DFT results

compound, case, theory, remark, result
amorphous HfO₂ with 6.7 OH/nm², "reaction [C8H11O2Si]* + HfCp(NMe2)3 → NMe2* + [C8H11O2Si]Hf(C5H5)(NMe2)2* (HfCp(NMe2)3 = (cyclopentadienyl)tris(dimethylamido)hafnium) at a full inhibitor layer of trimethoxy(phenyl)silane (bound by SiPh(OMe)3 + H* → SiC8H11O2* + CH4O; 2.5 per nm²), 1.19 nm² surface unit cell", r²SCAN+rVV10, "not checked against measurements; from a constrained structure, not a true saddle; one patch of a glass that a learned potential made", transition-state energy (relative to the separated reactants) 3.14 eV; activation barrier (from the adsorbed state) 3.94 eV
clean tungsten (110) surface, "reaction MoO2Cl2 → MoO2Cl* + Cl* at a full inhibitor layer of butanethiol (bound by BuSH → C4H9S* + ½ H2; 6.1 per nm²), 1.48 nm² surface unit cell", r²SCAN+rVV10, "not checked against measurements; the inhibitors move aside, over an unknown barrier; the top may be a constrained point on the way into the layer", transition-state energy (relative to the separated reactants) 1.58 eV
amorphous SiO₂ with 4.1 OH/nm², "reaction O-[C3H9Si]* + TiBr4 → O-TiBr3* + [C3H9Si]Br at a full inhibitor layer of (dimethylamino)trimethylsilane (bound by SiMe3(NMe2) + H* → SiC3H9* + C2H7N; 2.8 per nm²), 1.45 nm² surface unit cell", optB88-vdW//r²SCAN+rVV10, not checked against measurements; one patch of a glass that a learned potential made; the slab has a lower form, transition-state energy (relative to the separated reactants) 1.32 eV; activation barrier (from the adsorbed state) 1.98 eV; reaction energy (from the separated reactants to the adsorbed products) -0.04 eV; reaction energy (from the separated reactants to the separated products) -0.02 eV
clean ruthenium (0001) surface, "reaction [C4H9S]* + Hf(MeCp)2Me2 → Me* + [C4H9S]Hf(MeCp)2Me (Hf(MeCp)2Me2 = dimethylbis(methylcyclopentadienyl)hafnium) at a full inhibitor layer of butanethiol (bound by BuSH → C4H9S* + ½ H2; 5.7 per nm²), less one molecule per cell,, 1.57 nm² surface unit cell", r²SCAN+rVV10, "not checked against measurements; from a constrained structure, not a true saddle", transition-state energy (relative to the separated reactants) 3.82 eV; activation barrier (from the adsorbed state) 4.52 eV
clean (100) surface of TiN, "reaction MoO2(acac)2 → MoO2(acac)* + acac* (MoO2(acac)2 = bis(acetylacetonato)dioxomolybdenum), 1.78 nm² surface unit cell", RPBE//r²SCAN+rVV10, r2SCAN+rVV10 missed its lab check on barriers; a higher saddle may lie on the way; the saddle may be that of another motion, transition-state energy (relative to the separated reactants) -1.26 eV
clean copper (111) surface, "reaction [C4H10Si]H* + Ru(EtCp)2 → [C4H10Si]Ru(EtCp)* + EtCpH (Ru(EtCp)2 = bis(ethylcyclopentadienyl)ruthenium) at a full inhibitor layer of butylsilane (bound by SiH3(nBu) → SiC4H11* + ½ H2; 6.1 per nm²), less one molecule per cell,, 1.48 nm² surface unit cell", rev-vdW-DF2//r²SCAN+rVV10, "not checked against measurements; from a constrained structure, not a true saddle; its electronic state is in doubt", transition-state energy (relative to the separated reactants) 5.53 eV; activation barrier (from the adsorbed state) 6.28 eV